Simulation summary

[PBEsol on rescaled r²SCAN geometries] MoN (space group Pnma, #62), bound Br–vacancy pair, with the vacancy on the Mo site,, Br next to 5 Mo and 6 N, host N displaced off the lattice sites (remark: not checked against measurements; the small cell strains the interstitial, raising its energy; the small cell strains the trapped impurity, raising its energy): vacancy trapping energy of interstitial bromine neglecting zero-point energy (positive when trapping is favorable) = 2.62 eV, energy released when the vacancy captures an interstitial Br atom (positive if exothermic, with r²SCAN zero-point correction) = 2.63 eV
[RPBE on rescaled r²SCAN geometries] Ti2N (space group P42/mnm, #136), bound Br–vacancy pair, with the vacancy on the N site,, Br next to 6 Ti (remark: not checked against measurements): vacancy trapping energy of interstitial bromine neglecting zero-point energy (positive when trapping is favorable) = 1.81 eV, energy released when the vacancy captures an interstitial Br atom (positive if exothermic, with r²SCAN zero-point correction) = 1.81 eV
[r²SCAN+rVV10 on rescaled r²SCAN geometries] TiSi (space group Pnma), Br trapped at a vacancy of Si, Br next to 5 Ti and 2 Si (remark: not checked against measurements; the lowest interstitial has a host atom off its site, which may take a high barrier to reach; in the undisturbed crystal it would dissolve less, bind to vacancies more strongly and perhaps move faster; the small cell strains the interstitial, raising its energy): vacancy trapping energy of interstitial bromine neglecting zero-point energy (positive when trapping is favorable) = 6.55 eV, energy released when the vacancy captures an interstitial Br atom (positive if exothermic, with r²SCAN zero-point correction) = 6.55 eV